Calculated properties

Q: What does DFT-HSE06 give for the (101) surface of ZrAuGe2 in P4/nmm (14.4 Å film)?
A: The WF is 4.92 eV.

Q: What does DFT-PBEsol give for an Au_Zn center in Rh₄ScZnZr₂ in R3̄m, No. 166 (substitution level 1/4)?
A: The ΔE_sub is 0.07 eV.

Q: What does DFT-PBEsol give for AgBaPdSr in F4̄3m, No. 216?
A: The density of states N(E) averaged over approximately E_F ± 0.2 eV is 0.553 states/eV per atom, the Fermi velocity averaged over the Fermi surface is 5.439 10⁵ m/s, the G_Hill is 15.10 GPa, the Young's modulus E in the Hill approximation is 39.86 GPa, the C11 is 58.68 GPa and the C12 is 25.91 GPa.

Q: What does MEAM (force field) give for L12 Co₃V(111) surface (10.0 Å thick film)?
A: The specific surface energy is 2.13 J/m2.

Task: estimate the DFT-r2SCAN result for a neutral F vacancy in ZnNbF6 in P312 (24-atom cell).
Answer: mean outward relaxation of the nearest neighbours around the defect -0.593 Å and max. displacement of host atoms 1.112 Å

Task: estimate the DFT-HSE06 result for AsGeNiZr in P4/nmm, No. 129 (remark: doubtful: it includes the strain energy of another functional's geometry).
Answer: formation energy -0.80 eV per atom

Task: estimate the DFT-HSE06 result for Au₂Mg₃Zn in P4/mmm, No. 123.
Answer: density of states N(E) averaged over approximately E_F ± 0.4 eV 0.244 states/eV per atom

Task: estimate the r2SCAN+D3(BJ) result for a Cu_S center (site 1 of 3) in HfS₃ in P2₁/m, No. 11 (substitution level 1/24).
Answer: lattice parameter a 4.989 Å, length of lattice vector b 3.594 Å, c 8.994 Å, mean nearest-neighbor distance d_NN of the dopant site 2.241 Å and relative change in mean atomic volume -2.401 %

Q: What does DFT-r2SCAN give for AgBr₄Cs₂Li in P4mm, No. 99?
A: The average electron effective mass is 0.35 m₀.

Q: What does DFT-PBEsol give for the (100) surface of CoPt in P4/nmm (10.7 Å film)?
A: The specific surface energy is 2.31 J/m2.

Task: estimate the DFT (LDA) result for a Cd_In center in BiInO₂ in R3̄m, No. 166 (substitution level 1/7).
Answer: density of states N(E) averaged over approximately E_F ± 0.4 eV 0.136 states/eV per atom

Task: estimate the r2SCAN+rVV10 result for GaMg₄Zn(110) surface in P4/mmm, No. 123 (11.5 Å thick film).
Answer: specific surface energy 0.87 J/m2

Q: What does optB88-vdW give for F₃InMn(010) surface in Ama2, No. 40 (13.5 Å thick film) (remark: not the ground state)?
A: The ionization potential (IP) is 4.54 eV.

Task: estimate the DFT-r2SCAN result for ZrWSi in Fmmm.
Answer: density of states N(E) averaged over approximately E_F ± 0.4 eV 0.418 states/eV per atom

Q: What does optB86b-vdW give for an I_Se center (site 2 of 4) in Ga₃In₅S₄Se₄ in P1, No. 1 (substitution level 1/8) (remark: doubtful: it includes the strain energy of another functional's geometry)?
A: The ΔE_sub is 0.94 eV.

Q: What does DFT-PBEsol give for a Te_Ga center in alpha-AgGaO₂ in R3̄m, No. 166 (substitution level 1/13)?
A: The ΔE_sub is 4.57 eV.